Simulation summary

α-Al2O3 (R-3c), Ca on Al's site next to Si on Al's site, charge -1, spin 1/2, about C1 symmetry, nucleus: Ca with 6 O at 2.06 to 2.29 Å, part of the defect, 3.1 Å from the atom with the most spin / HSE (remark: this charge is never the stable one; the isotropic part lacks core polarization) / isotropic ⁴³Ca hyperfine coupling a: -0.08 MHz / axial ⁴³Ca hyperfine coupling b (A∥ = a + 2b): -0.10 MHz
magnesium monoxide (MgO), Tc on the Mg site, μ_tot(q = +1) = 2 μB, μ_tot(q = 0) = 1 μB / DD-r2SCAN (remark: such values missed their lab check) / relaxation energy (charge +1, from the geometry of charge 0): 1.28 eV / Huang Rhys factor (charge +1, from the geometry of charge 0): 16 / effective phonon energy (charge +1, along the +1/0 configuration coordinate): 79 meV / relaxation energy (charge 0, from the geometry of charge +1): 1.28 eV / Huang Rhys factor (charge 0, from the geometry of charge +1): 16 / effective phonon energy (charge 0, along the +1/0 configuration coordinate): 78 meV
initially bare Cu(111), after adding 9.1 Cl per nm², one impact of a neutral 15 eV Ar atom, incident along the normal, aimed at a point 0.1 Å from the highest Cu atom, on a line that passes 1.83 Å from Cl 1.6 Å above the top and 1.97 Å from Cl 1.6 Å above the top, slab at 0 K, depths below the host's highest atom, negative above it / r2SCAN molecular dynamics (remark: one trajectory, not a mean) / gain in potential energy (at 79.5 fs): 6.11 eV / gain in potential energy (at 119.7 fs): 6.17 eV / gain in potential energy (at 159.9 fs): 7.01 eV / gain in potential energy (at 200.1 fs): 6.64 eV / gain in potential energy (at 240.3 fs): 4.69 eV / gain in potential energy (at 280.5 fs): 4.85 eV
polar orthorhombic (Pca21) Hf0.75Zr0.25O2 with Ti on 3.12% of the cation sites, at zero stress, one Hf23Zr8TiO64 SQS realization, spatially uniform switching, roles of polar and spacer layers exchanged / r²SCAN (remark: not checked against measurements) / energy of the reversed state relative to the start, with the dopants left in place: -0.7 meV per formula unit / spontaneous polarization (half the charge switched along c): 51.6 μC/cm²
HfF4(100) plus one HfF4 unit, reaction Hf* + 4 F* + 3 SiI4(g) → HfFI3(g) + 3 SiFI3(g) at the added Hf atom (originally bonded to 6 F), lateral cell area of 1.52 nm² / RPBE//r2SCAN+rVV10 (remark: r2SCAN+rVV10 missed its lab check on which materials etch) / overall reaction energy per atom removed: -0.47 eV
amorphous indium-gallium oxide (3:1 In:Ga), O atom (bonded to 3 In; 2.65 Å from the defect) at interstitial H (charge -1; as a hydroxyl; nearest metals In at 2.3 Å, In at 2.4 Å, In at 2.7 Å, In at 2.9 Å and In at 2.9 Å) / r²SCAN (remark: not checked against measurements; a learned potential made the glass; metals trap two of the electrons, and in HSE06 such forms are almost never as stable as charge +1; without the cell's charged background, about 0.2 eV higher per unit of positive charge; with the core hole its sign may differ) / initial-state O 1s binding-energy shift (relative to its element's mean in the defect-free film): -0.11 eV / initial-state O 1s binding-energy shift (relative to the same atom without the defect): 0.06 eV
MoS2 (P63/mmc), 2H polytype, in shear on (0001) along [1-100], other stresses relaxed / r2SCAN+rVV10 / true shear stress (at 1.4% shear strain): 0.21 GPa / true shear stress (at 2.4% shear strain): 0.37 GPa / true shear stress (at 3% shear strain): 0.42 GPa / true shear stress (at 3.5% shear strain): 0.49 GPa / true shear stress (at 4.4% shear strain): 0.55 GPa / true shear stress (at 5.2% shear strain): 0.57 GPa
NiCp(NO) adsorbed on Ni/Si-terminated NiSi(111) precovered with 5.2 CH3 per nm², simulation cell of 1.16 nm² in the surface plane / RPBE//rev-vdW-DF2 (remark: the same calculation in rev-vdW-DF2 missed its lab check on clean surfaces; the layer rearranges into a higher form than its reference, and a lower one may exist; an adsorbed state may be short-lived) / adsorption energy (negative if bound): 1.47 eV / change in adsorption energy from the clean surface (positive if weaker): 2.79 eV
isolated Ta adatom at the B-type step (triangular microfacet) on Al(111) / r2SCAN+rVV10 (remark: this method missed its lab check on metal adatoms; one such structure, met by chance) / adsorption energy from the free atom, once it has entered or rearranged the surface: -8.630 eV
a Si vacancy with added 2 H near the interface of SiO2 on Si0.75Ge0.25(001) strained to Si, 3.5 Å into the Si0.75Ge0.25 from interface 1 / HISS (remark: one site in one model; one charge is only metastable; the same calculation in HSE06 missed its lab check) / transition level above valence band of Si0.75Ge0.25 (-1/-2): 1.30 eV
amorphous indium-zinc oxide (2:1 In:Zn), Zn atom (bonded to 4 O at 1.94 to 2.01 Å), pristine structure from quench run 6 / r²SCAN (remark: such values missed their lab check; a learned potential made the glass) / quadrupole coupling C_Q of ⁶⁷Zn: -8.3 MHz / field-gradient asymmetry η: 0.74
diamond cubic Si (Fd-3m), S on Si's site next to Se on Si's site, in its lowest form at each charge / HSE / transition level above the valence band top at a hydrostatic volume change of -1.5% (+2/+1): 0.758 eV / transition level above the valence band top at a hydrostatic volume change of +1.5% (+2/+1): 0.786 eV / transition level above the valence band top at -2% biaxial strain in the (001) plane in the most favourable orientation (+2/+1): 0.609 eV / transition level above the valence band top at +2% biaxial strain in the (001) plane in the most favourable orientation (+2/+1): 0.573 eV / transition level above the valence band top at -1% strain under uniaxial stress along [110] in the most favourable orientation (+2/+1): 0.705 eV / transition level above the valence band top at +1% strain under uniaxial stress along [110] in the most favourable orientation (+2/+1): 0.760 eV
cobalt disilicide (CoSi2) (No. 225), Re diffusing interstitially / PBEsol on r2SCAN geometries (remark: not checked against measurements) / migration barrier (in all three dimensions): 2.99 eV / solution energy at the highest saddle (against bulk Re): 3.42 eV
a parallel bilayer of CdI2-type ZnCl2 on GaS sliding from AbbA BcA to AbbA CaB stacking, sites lettered from the bottom, anions in capitals, strained to a common lattice / LDA (remark: not checked against measurements) / lattice constant: 3.508 Å / change in the electrostatic potential step (vacuum above minus below): 18.3 mV / switchable 2D polarization (half the magnitude of the change in the vertical dipole per area): 0.081 pC/m / sliding barrier (out of AbbA BcA stacking): 10.81 meV per unit cell / sliding barrier per area (out of AbbA BcA stacking): 1.015 meV/Å² / sliding barrier (out of AbbA CaB stacking): 9.00 meV per unit cell
AlN(0001) with 75% of the surface Al atoms terminated by OH and 25% by H2O, after adsorption of 1.0 HF/nm², removal of one surface atom as NH3(g), lateral cell area of 1.00 nm² / RPBE//r2SCAN+rVV10 (remark: not checked against measurements; a rebuilt layer, which a real surface needn't reach; an upper bound; the polar slab has an unscreened field; the starting surface has a lower form) / removal energy (at the easiest site found, with any ligands taken from the surface): 0.56 eV
parallel-stacked bilayer WSi2N4 (AbBcBbA BcCaCcB), under a normal load of 1 GPa, stacking sequence read from the bottom, uppercase = anion / r2SCAN+rVV10 (remark: not checked against measurements) / computed band gap: 2.07 eV
reactant complex of the gas-phase ligand exchange PtH(CH3)(cod) + AlH3 → PtH2(cod) + AlH2(CH3), singlet; cod: 1,5-cyclooctadiene / r2SCAN-D4//ωB97X-D3(BJ) (remark: not checked against measurements) / enthalpy at 298 K relative to the separated reactants: -115.6 kJ/mol
monoclinic hafnium(IV) oxide (No. 14), W on the Hf site adjacent to an O self-interstitial, charge -1, spin 1/2, about C1 symmetry, nucleus: O with 1 W at 1.96 Å and 3 Hf at 2.18 to 2.83 Å, 1.96 Å from the atom with the most spin / r2SCAN on HSE06 geometries / quadrupole coupling eQVzz/h of ¹⁷O: -3.51 MHz / net spin on the atom (in its Voronoi cell): 0.032 electrons
CH3CH(CH3)OH(ads) → CH3CH(CH3)O(ads) + H(ads) on Ir(111) with 1.9 nm⁻² of preadsorbed hexafluoroacetylacetonate, 1.61 nm² cell, hfac: hexafluoroacetylacetonate / harmonic transition-state theory on rev-vdW-DF2 (remark: this method missed its lab check on clean surfaces' barriers; may be too fast, as any rise to the separated fragments isn't counted) / log10 of the forward rate constant in s⁻¹ (200 °C): 6.2 / log10 of the forward rate constant in s⁻¹ (300 °C): 7.4 / log10 of the forward rate constant in s⁻¹ (400 °C): 8.3
an O vacancy near the interface of amorphous HfO2 on amorphous In2O3, 0.6 Å into the amorphous In2O3 from interface 1, at a site bonded to 1 Hf + 2 In, Fermi level at the VBM of amorphous In2O3, against O2 molecules / HISS (remark: one site in one model; a lower state of another sort isn't counted; a lower structure may be missing; not checked against measurements) / formation energy (charge +2): -2.56 eV
the reaction BH3* + F* → BH2* + HF* on Ru(0001) precovered with 11.8 F per nm², 1.02 nm² cell / harmonic transition-state theory on rev-vdW-DF2 (remark: this method missed its lab check on clean surfaces' barriers; only an estimate, as no saddle converged) / log10 of the forward rate constant in s⁻¹ (200 °C, per site at unit coverages): -2.2 / log10 of the forward rate constant in s⁻¹ (300 °C, per site at unit coverages): 0.5 / log10 of the forward rate constant in s⁻¹ (400 °C, per site at unit coverages): 2.5
the aqueous cleavage of the Si-O bond of Si(C6H5)(OH)2-OSiH3 (a cluster model of a low-k film or a silane's monolayer) by HF with H3O⁺, 3 further explicit waters, etchant at 1 mol/L, its parts already together, associative path / B3LYP-D4/C-PCM (remark: this method missed its lab check) / Gibbs energy rise at 25 °C (between the two points that set ωB97M-V's barrier): 63.9 kJ/mol
monoclinic ZrO2 (P21/c), Sc on Zr's site next to Ta on Zr's site, charge +1, spin 1/2, about C1 symmetry, nucleus: Ta with 7 O at 1.94 to 2.22 Å, part of the defect, 4.83 Å from the atom with the most spin / HSE (remark: transition-metal guests' couplings missed their lab check; the isotropic part lacks core polarization; in a test radical the isotropic part was over 25% off the all-electron value) / axial ¹⁸¹Ta hyperfine coupling b (A∥ = a + 2b): 0.05 MHz
hydroxylated α-cristobalite SiO2(101) (single silanols, 4.9 OH/nm²), gain peak (mostly the Si-O stretch of O bonded to Hf and Si) in the infrared difference spectrum (after less before, reacting groups only, field normal to the surface, 20 cm-1 line width) of the step O-Hf(C5H5)(NMe2)(OH)* + H2O → O-Hf(C5H5)(OH)2* + HNMe2 (earlier: HfCp(NMe2)3 binds at O-H and loses NMe2 as HNMe2, then H2O replaces the grafted group's NMe2 with OH, releasing HNMe2), lateral cell size 1.6 nm² / r2SCAN+rVV10 (remark: such values missed their lab check in r2SCAN+rVV10; the product may have lower forms) / harmonic wavenumber: 1058 cm-1